Calculated properties

PdAuAgIn₂ in P3m1, no. 156 by HISS → D(E) averaged from about 0.4 eV below to about 0.4 eV above EF 0.326 states/eV per atom
Sc₆ZnIn in P4/mmm, no. 123, neutral scandium vacancy (next to 4 In and 8 Sc), 32-atom host supercell by PBEsol → D(E) averaged from about 0.4 eV below to about 0.4 eV above EF 1.338 states/eV per atom
TiNi₃Si₄ in Pm, no. 6, neutral silicon vacancy (site 3 of 4), 32-atom host supercell by r2SCAN → D(E) averaged from about 0.4 eV below to about 0.4 eV above EF 0.533 states/eV per atom
Ca₂Zn₄Ga₃Si in P-4m2, no. 115, neutral zinc vacancy (site 3 of 3), 30-atom host supercell by r²SCAN+D4 → D(E) averaged from about 0.4 eV below to about 0.4 eV above EF 0.280 states/eV per atom
HfTa₂Zr₃GaBi₂ in Amm2, no. 38 by vdW-DF3-opt2 → D(E) averaged from about 0.4 eV below to about 0.4 eV above EF 0.687 states/eV per atom
Zr₂WMo₃ in R-3m, no. 166, niobium at the tungsten position, site fraction 1/4 by PBEsol → D(E) averaged from about 0.4 eV below to about 0.4 eV above EF 0.632 states/eV per atom
Zr₄Cd₂O in P-1, no. 2 by vdW-DF-cx → D(E) averaged from about 0.4 eV below to about 0.4 eV above EF 0.825 states/eV per atom
La₂PtAl in R3m, no. 160, gallium at the aluminum position, site fraction 1/8 by HSE06 → D(E) averaged from about 0.4 eV below to about 0.4 eV above EF 0.660 states/eV per atom